{"compound": "pathway for GeH2 insertion into the H3Si-SiH3 bond", "method": "CCSD(T) at the basis limit", "barrier to insertion [kJ mol⁻¹]": 13.25, "reaction energy E_rxn [kJ mol⁻¹]": -182.39, "singlet–triplet gap of the inserting species [kJ mol⁻¹]": 112.28}
{"compound": "the insertion of Ga(CH3) into H3Si-SiH3", "method": "CCSD(T) at the basis limit", "barrier to insertion [kJ mol⁻¹]": 95.20, "reaction energy E_rxn [kJ mol⁻¹]": -80.48, "singlet–triplet gap of the inserting species [kJ mol⁻¹]": 222.51}
{"compound": "pathway for In(CH3) insertion into the Cl2HSi-SnH3 bond", "method": "CCSD(T) at the basis limit", "barrier to insertion [kJ mol⁻¹]": 67.64, "reaction energy E_rxn [kJ mol⁻¹]": -69.54, "singlet–triplet gap of the inserting species [kJ mol⁻¹]": 196.70}
{"compound": "the insertion of SiHF into H3Si-Cl", "method": "MP2 (PySCF)", "barrier to insertion [kJ mol⁻¹]": 11.93, "reaction energy E_rxn [kJ mol⁻¹]": -203.00}
{"compound": "pathway for CHCl insertion into the H3C-GeH3 bond", "method": "OrbMol (a learned potential, on PBE0 structures)", "barrier to insertion [kJ mol⁻¹]": 32.56, "reaction energy E_rxn [kJ mol⁻¹]": -351.36, "singlet–triplet gap of the inserting species [kJ mol⁻¹]": 23.38}
{"compound": "pathway for GeH(NH2) insertion into the H3C-SiH3 bond", "method": "CCSD(T) at the basis limit", "barrier to insertion [kJ mol⁻¹]": 141.34, "reaction energy E_rxn [kJ mol⁻¹]": -69.81, "singlet–triplet gap of the inserting species [kJ mol⁻¹]": 192.41}
{"compound": "the insertion of Al(SiH3) into H3Si-GeH3", "method": "CCSD(T) (PySCF, jul-cc-pV(D+d)Z)", "barrier to insertion [kJ mol⁻¹]": 53.84, "singlet–triplet gap of the inserting species [kJ mol⁻¹]": 137.40}
{"compound": "the insertion of In(SH) into H3Si-SiH3", "method": "CCSD(T) (PySCF, basis: jun-cc-pV(T+d)Z, threshold: 3e-05)", "barrier to insertion [kJ mol⁻¹]": 165.37, "reaction energy E_rxn [kJ mol⁻¹]": -7.91, "singlet–triplet gap of the inserting species [kJ mol⁻¹]": 260.82}
{"compound": "the insertion of InI into H3Si-SiH3", "method": "CCSD(T) (PySCF, jul-cc-pV(D+d)Z)", "barrier to insertion [kJ mol⁻¹]": 209.48, "reaction energy E_rxn [kJ mol⁻¹]": 26.91, "singlet–triplet gap of the inserting species [kJ mol⁻¹]": 281.99}
{"compound": "pathway for GeH(NH2) insertion into the H3Si-SiH3 bond", "method": "CCSD(T) (PySCF, jul-cc-pV(D+d)Z)", "barrier to insertion [kJ mol⁻¹]": 87.34, "reaction energy E_rxn [kJ mol⁻¹]": -82.06, "singlet–triplet gap of the inserting species [kJ mol⁻¹]": 183.70}
{"compound": "pathway for Al(NH2) insertion into the H3C-SiH3 bond", "method": "OrbMol (a learned potential, on PBE0 structures)", "barrier to insertion [kJ mol⁻¹]": 160.40, "reaction energy E_rxn [kJ mol⁻¹]": -87.37}
{"compound": "pathway for Al(CH3) insertion into the H3Si-SiH3 bond", "method": "ωB97M-V (PySCF, def2-TZVPD)", "barrier to insertion [kJ mol⁻¹]": 89.51, "reaction energy E_rxn [kJ mol⁻¹]": -100.85, "singlet–triplet gap of the inserting species [kJ mol⁻¹]": 223.58}